First-principles data

Task: estimate the DFT (PBEsol) result for L10 PdPt [P4/mmm].
Answer: density 17.00 g/cm³, average nearest-neighbor distance 2.750 Å, cell length a 2.754 Å, lattice parameter c 3.882 Å and avg. NN distance at the Pd site (12 neighbors) 2.751 Å

Task: estimate the DFT (PBEsol) result for Y<sub>2</sub>CrN<sub>2</sub>O<sub>2</sub> [P-6m2] (at 3 GPa).
Answer: cell length a 3.256 Å, lattice parameter c 9.360 Å, density 5.602 g/cm³, average nearest-neighbor distance 2.081 Å and avg. NN distance at the Y site (6 neighbors) 2.320 Å

Q: What does DFT (PBEsol) give for K2PtC2 [P-3m1] (+4.5% biaxial strain in the (11-20) plane)?
A: The lowest zone-centre optic mode frequency (negative when imaginary) is 53.49 cm^-1.

Task: estimate the HSE06 hybrid DFT result for MgCdZn<sub>2</sub>O<sub>4</sub> [P3m1].
Answer: calculated electronic band gap 1.88 eV

Q: What does DFT (PBE) give for Tl<sub>2</sub>ClBr [P4/mmm]?
A: The hole effective mass m<sub>h</sub>* harmonically averaged over directions is 0.356 mₑ.

Task: estimate the DFT (PBE) result for Sc<sub>2</sub>YN<sub>3</sub> [C2/m].
Answer: E<sub>form</sub> -1.81 eV per atom

Task: estimate the GFN1-xTB (tight binding) result for WMoS<sub>2</sub>Se<sub>2</sub> [P-6m2] (at 6 GPa) (remark: without LO-TO splitting).
Answer: top zone-centre optical mode 415 cm^-1

Q: What does PET-OMat-S (machine-learned potential) give for SrPt<sub>2</sub>BiP [I4mm]?
A: The cell volume per atom is 22.7 Å³ per atom.

Q: What does PET-OMat-S (machine-learned potential) give for CdHgSSe [R3m]?
A: The cell volume per atom is 28.4 Å³ per atom.

Task: estimate the PBE+D3(BJ) result for AsSb<sub>3</sub>Se<sub>3</sub>Te<sub>3</sub> [Cm].
Answer: cell volume per atom 28.4 Å³ per atom

Task: estimate the PBE+U result for LiMnOF3 [P21].
Answer: cell length a 5.203 Å, length of lattice vector b 4.918 Å, lattice parameter c 5.923 Å and β (conventional cell) 115.0 °

Q: What does DFT (PBE) give for Fe<sub>2</sub>Co<sub>3</sub>Ni<sub>3</sub> [P4mm] (remark: doubtful: it includes the strain energy of another functional's geometry)?
A: The E<sub>form</sub> is -0.03 eV per atom.

Q: What does MS2 give for SnSi<sub>4</sub>C<sub>5</sub> [I-4] (remark: doubtful)?
A: The electron effective mass m* is 0.30 mₑ.

Task: estimate the PBE0@PBE result for PbSn<sub>5</sub>O<sub>6</sub> [P4mm] (+3% biaxial strain in the (001) plane, other dimensions held).
Answer: calculated minimum direct energy gap 2.792 eV

Q: What does DFT-LDA give for MoAl<sub>2</sub> [P4/mmm] (+0.75% biaxial strain in the (001) plane)?
A: The average DOS within approximately ±0.2 eV of the Fermi level is 0.508 states/eV per atom and the Fermi-surface average of v<sub>F</sub> is 4.085 10⁵ m/s.

Q: What does DFT-LDA give for Ag<sub>3</sub>CuNi<sub>2</sub>Sn<sub>2</sub> [Pm] (+2% biaxial strain in the (001) plane, other dimensions held)?
A: The average DOS within approximately ±0.4 eV of the Fermi level is 0.451 states/eV per atom.